rhombohedral ordered Cd0.2Hg0.8Se0.2Te0.8 (R3m, rhombohedral), +3% biaxial strain in the (11-20) plane | r2SCAN | energy relative to the unstrained cell 12.32 meV/atom | mean in-plane stress, positive in tension 1.927 GPa
orthorhombic MgZrCo (Cmcm, orthorhombic), at 3 GPa | PBEsol+DMFT | largest lasting moment of a d shell in the paramagnet 0.110 μB | largest instantaneous moment of a d shell 1.407 μB | mass enhancement of the quasiparticles 1.159